CH3CH2CH2CH2 adsorbed on the Ru(10-15) surface was studied in rev-vdW-DF2, where its shortest bond from adsorbate C to surface Ru equals 2.17 Å, its shortest bond from adsorbate H to surface Ru equals 1.85 Å, its longest C-C bond length within the adsorbate equals 1.53 Å and its C-H bond length within the adsorbate equals 1.21 Å.
aluminum nitride in P6_3mc, hexagonal (wurtzite, uniaxial compression along [10-10], all other stress components relaxed) was studied in PBEsol, where its true compressive stress (at 0.8% compressive strain) equals 2.53 GPa, its true compressive stress (at 2% compressive strain) equals 6.30 GPa, its true compressive stress (at 4% compressive strain) equals 12.4 GPa, its true compressive stress (at 6% compressive strain) equals 18.2 GPa, its true compressive stress (at 8% compressive strain) equals 23.2 GPa and its true compressive stress (at 10% compressive strain) equals 27.4 GPa.